An O atom (bonded to 2 In and 2 Zn; 2.81 Å from the defect) at interstitial H (charge +1; as a hydroxyl; nearest metals Zn at 2.2 Å, Zn at 2.4 Å, Zn at 2.7 Å, In at 2.7 Å and In at 2.9 Å) in amorphous InGaZnO4 was studied in r2SCAN meta-GGA (remark: such values missed their lab check; a learned potential made the glass), where its ¹⁷O quadrupole coupling constant (C_Q) equals -2.42 MHz and its asymmetry η_Q of the quadrupole coupling tensor equals 0.61.
the reaction Ru(dmpd)2* → Ru(dmpd)* + dmpd* on Ru(0001) (dmpd: 2,4-dimethylpentadienyl) was studied in harmonic transition-state theory on RPBE//rev-vdW-DF2 (remark: the saddle is mainly another motion than the bond's breaking; further bonds break past the saddle; the reactant is unbound in this method, so this means little), where its 200 °C forward rate constant, log10(k/s⁻¹) equals 2.3, its 300 °C forward rate constant, log10(k/s⁻¹) equals 4.2 and its 400 °C forward rate constant, log10(k/s⁻¹) equals 5.6.
The reaction O-H* + HfI4 → O-HfI3* + HI at a full inhibitor layer of trimethoxy(propyl)silane (bound by Si(nPr)(OMe)3 + H* → SiC5H13O2* + CH4O; 2.8 per nm²) on amorphous SiO2 with 4.1 OH per nm² (1.45 nm² cell, gas at 10 Pa) was studied in transition-state theory on r2SCAN+rVV10 (remark: not checked against measurements; one patch of a glass that a learned potential made; the slab has a lower form; with estimated vibrations), where its log10 of the net turnover frequency in s⁻¹ at 150 °C, neglecting competing reactions equals -16.1, its log10 of the net turnover frequency in s⁻¹ at 250 °C, neglecting competing reactions equals -13.2 and its log10 of the net turnover frequency in s⁻¹ at 350 °C, neglecting competing reactions equals -11.3.
Within LAK + Landauer transport, O interstitial at the asymmetric Σ75 (3 4̄ 0)/(2 1̄1 10) grain boundary in bcc Mo (52.2°) (MLIP stability rank 2/142 (rank 1 most stable), solute coverage 0.67 atoms/nm²) (remark: the same calculation in r2SCAN missed its lab check on pure metals' clean boundaries) is found to have an additional specific resistance due to the solute of 0.016 fΩ m², a specific resistance of 1.02 fΩ m², a mean electron reflection probability for incidence from the (3 4̄ 0) grain of 53.9 %, a mean electron reflection probability for incidence from the (2 1̄1 10) grain of 53.2 % and a Landauer conductance divided by cross-sectional area of 0.5277 ×10¹⁵ S/m².
Within RPBE//r2SCAN+rVV10, the ligand transfer F* + Hacac → acac* + HF, which hands acac to a top Hf atom (originally bonded to 5 F and 3 O) on F-terminated m-HfO₂(1̄11) (18.3 F nm⁻²) (cell area 1.31 nm²) (remark: not checked against measurements; the starting site has a lower form; the surface is metastable, as it has a lower form) is found to have a reactant adsorption energy before reaction (negative means binding) of 0.11 eV and an energy change of reaction, separated reactants to products after desorption of 0.92 eV.
Within HSE06 hybrid DFT, a V_Si-V_Si pair in Si (charge +1, spin 1/2, about C2h symmetry, nucleus: Si with 3 Si at 2.36 to 2.44 Å, 3.7 Å from the atom with the most spin, mean of 4 alike) (remark: the ground state is unsure; not the lowest state that a search found) is found to have a net unpaired spin inside the atomic Voronoi polyhedron of 0.009 electrons, an atomic s spin population ρ_s (PAW sphere) of 0.003 electrons, a l = 1 component of the spin population in the atom's PAW sphere of -0.002 electrons and a d-orbital spin population in the atom's PAW sphere of 0.001 electrons.